Simulation summary

(Y, H)-codoped HfO2 in the antipolar Pbca structure (3.12% cation and 1.56% anion substitution, respectively), cell and ions relaxed to zero stress, single Hf31YO63H SQS cell | LDA (remark: not checked against measurements) | energy relative to the polar orthorhombic Pca2_1 phase: -16.2 meV per formula unit
tetragonal (P42/nmc) HfO2 with Mg on 6.25% of the cation sites and Mo on 6.25% of the cation sites, stress-free, one quasi-random Hf28Mg2Mo2O64 cell | PBEsol (remark: the same calculation in r2SCAN+rVV10 missed its lab check; the tetragonal cell is distorted, and is tetragonal only on average) | energy relative to the polar orthorhombic Pca2_1 phase: 24.5 meV per formula unit
tetragonal ZrO2:Se (P42/nmc), 3.12% anion-site substitution, unstrained Zr32O62Se2 supercell | HSE06 on r2SCAN+rVV10 geometries (remark: the same calculation in r2SCAN+rVV10 missed its lab check; the tetragonal cell is distorted, and is tetragonal only on average) | energy relative to the polar orthorhombic Pca2_1 phase: 15.7 meV per formula unit
Sc/W co-substituted Hf0.5Zr0.5O2 (monoclinic, P21/c) with cation fractions of 6.25% and 3.12%, respectively, cell and ions relaxed to zero stress, single Zr15Hf14Sc2WO64 SQS cell | HSE06 on r2SCAN+rVV10 geometries (remark: not checked against measurements) | energy relative to the polar orthorhombic Pca2_1 phase: -63.3 meV per formula unit
monoclinic ZrO2 of space group P21/c doped with Al at a 6.25% cation-site fraction and Cl at a 3.12% anion-site fraction, cell and ions relaxed to zero stress, single Zr30Al2O62Cl2 SQS cell | LDA (remark: not checked against measurements) | energy relative to the polar orthorhombic Pca2_1 phase: -35.0 meV per formula unit
Ba/W co-substituted HfO2 (monoclinic, P21/c) with cation fractions of 3.12% and 3.12%, respectively, cell and ions relaxed to zero stress, single Hf30BaWO64 SQS cell | r2SCAN (remark: not checked against measurements) | energy relative to the polar orthorhombic Pca2_1 phase: -46.1 meV per formula unit
Sc/V co-substituted HfO2 (monoclinic, P21/c) with cation fractions of 6.25% and 6.25%, respectively, cell and ions relaxed to zero stress, single Hf28Sc2V2O64 SQS cell | r2SCAN (remark: not checked against measurements) | energy relative to the polar orthorhombic Pca2_1 phase: -56.2 meV per formula unit
tetragonal (P42/nmc) Hf0.25Zr0.75O2 doped with 3.12 at.% Ge (cation basis), cell and ions relaxed to zero stress, single Zr24Hf7GeO64 SQS cell | r2SCAN (remark: the same calculation in r2SCAN+rVV10 missed its lab check) | energy relative to the polar orthorhombic Pca2_1 phase: 13.6 meV per formula unit
Ba,Ta co-doped antipolar orthorhombic Pbca ZrO2 with 3.12% Ba and 6.25% Ta on the cation sites, cell and ions relaxed to zero stress, single Zr29Ta2BaO64 SQS cell | LDA (remark: not checked against measurements) | energy relative to the polar orthorhombic Pca2_1 phase: -15.0 meV per formula unit
monoclinic Hf0.5Zr0.5O2 of space group P21/c doped with Sc at a 6.25% cation-site fraction and Cl at a 3.12% anion-site fraction, cell and ions relaxed to zero stress, single Hf15Zr15Sc2O62Cl2 SQS cell | r2SCAN+rVV10 (remark: not checked against measurements) | energy relative to the polar orthorhombic Pca2_1 phase: -46.1 meV per formula unit
La/W co-doped tetragonal Hf0.5Zr0.5O2 (P42/nmc) with 12.5% La and 6.25% W on the cation sites, cell and ions relaxed to zero stress, single Hf13Zr13La4W2O64 SQS cell | LDA (remark: the same calculation in r2SCAN+rVV10 missed its lab check; the tetragonal cell is distorted, and is tetragonal only on average) | energy relative to the polar orthorhombic Pca2_1 phase: -34.4 meV per formula unit
antipolar orthorhombic (Pbca) Hf0.25Zr0.75O2 doped with 6.25 cat.% Sr, charge-compensated by oxygen vacancies on 3.12% of the O sites, cell and ions relaxed to zero stress, single Zr23Hf7Sr2O62 SQS cell | r2SCAN (remark: not checked against measurements) | energy relative to the polar orthorhombic Pca2_1 phase: -17.9 meV per formula unit
monoclinic HfO2, space group P21/c, doped with europium (18.8% of cation sites) and containing 4.69% compensating oxygen vacancies, cell and ions relaxed to zero stress, single Hf26Eu6O61 SQS cell | LDA (remark: not checked against measurements; the polar phase is strongly distorted; a more distorted form of the stress-free polar phase is lower) | energy relative to the polar orthorhombic Pca2_1 phase: -29.3 meV per formula unit
P42/nmc-phase Hf0.25Zr0.75O2 whose cation sites are 12.5% La and whose O sites are 3.12% vacant, the vacancies compensating the dopant, cell and ions relaxed to zero stress, single Zr21Hf7La4O62 SQS cell | r2SCAN (remark: the same calculation in r2SCAN+rVV10 missed its lab check; the polar phase is strongly distorted; the tetragonal cell is distorted, and is tetragonal only on average) | energy relative to the polar orthorhombic Pca2_1 phase: -28.0 meV per formula unit
P42/nmc polymorph of HfO2 with an overall cation-site La occupancy of 12.5%, a compensating O-site vacancy fraction of 3.12% and the dopants ordered to fill contiguous cation planes one at a time, perpendicular to the polar polymorph's c axis, unstrained Hf28La4O62 supercell | HSE06 on r2SCAN+rVV10 geometries (remark: the same calculation in r2SCAN+rVV10 missed its lab check; the polar phase is strongly distorted; the tetragonal cell is distorted, and is tetragonal only on average) | energy relative to the polar orthorhombic Pca2_1 phase: -28.0 meV per formula unit
HfO2 in the non-polar Pbcn orthorhombic phase with La at 6.25% of the cation sites and O vacancies at 1.56% (charge-compensating) plus 1.56% (uncompensated) of the O sites, cell and ions relaxed to zero stress, single Hf30La2O62 SQS cell | r2SCAN (remark: not checked against measurements) | energy relative to the polar orthorhombic Pca2_1 phase: 37.4 meV per formula unit
monoclinic (P21/c) HfO2 with Sc on 6.25% of the cation sites and W on 3.12% of the cation sites, stress-free, one quasi-random Hf29Sc2WO64 cell | LDA (remark: not checked against measurements) | energy relative to the polar orthorhombic Pca2_1 phase: -49.0 meV per formula unit
tetragonal (P42/nmc) HfO2 with Ga on 9.38% of the cation sites and V on 9.38% of the cation sites, stress-free, one quasi-random Hf26Ga3V3O64 cell | r2SCAN+rVV10 (remark: this method missed its lab check; the tetragonal cell is distorted, and is tetragonal only on average) | energy relative to the polar orthorhombic Pca2_1 phase: -29.1 meV per formula unit
Mg,Nb co-doped antipolar orthorhombic Pbca HfO2 with 6.25% Mg and 12.5% Nb on the cation sites, cell and ions relaxed to zero stress, single Hf26Nb4Mg2O64 SQS cell | PBEsol (remark: not checked against measurements) | energy relative to the polar orthorhombic Pca2_1 phase: -10.8 meV per formula unit
Al,P co-doped antipolar orthorhombic Pbca HfO2 with 3.12% Al and 3.12% P on the cation sites, cell and ions relaxed to zero stress, single Hf30AlPO64 SQS cell | r2SCAN+rVV10 (remark: not checked against measurements; a more distorted form of the stress-free polar phase is lower) | energy relative to the polar orthorhombic Pca2_1 phase: -4.3 meV per formula unit
antipolar orthorhombic (Pbca) ZrO2 with La on 3.12% of the cation sites and Cl on 1.56% of the anion sites, stress-free, one quasi-random Zr31LaO63Cl cell | HSE06 on r2SCAN+rVV10 geometries (remark: not checked against measurements) | energy relative to the polar orthorhombic Pca2_1 phase: -8.7 meV per formula unit
antipolar orthorhombic (Pbca) Hf0.5Zr0.5O2 with Y on 9.38% of the cation sites and V on 9.38% of the cation sites, stress-free, one quasi-random Hf13Zr13Y3V3O64 cell | LDA (remark: not checked against measurements; the polar phase is strongly distorted) | energy relative to the polar orthorhombic Pca2_1 phase: 2.4 meV per formula unit